## the reaction MoH2* → MoH* + H* on Si-terminated hexagonal MoSi2(10-11)
harmonic transition-state theory on rev-vdW-DF2 results
remark: this method missed its lab check on barriers; the barrier may be far too high, as the path may not begin at the reactant's lowest pose
log₁₀(k_−1/s⁻¹), reverse step, per site with θ = 1 for each reacting adsorbate, T = 300 °C: 9.7

## bond scission in Mo(HF)(NH)F5* to give Mo(NH)F5* and HF* on a β-Mo2N(001) slab terminated by Mo and N atoms
harmonic transition-state theory on RPBE//rev-vdW-DF2 results
remark: only an estimate, as no saddle converged
log₁₀(k_−1/s⁻¹), reverse step, per site with θ = 1 for each reacting adsorbate, T = 300 °C: 10.5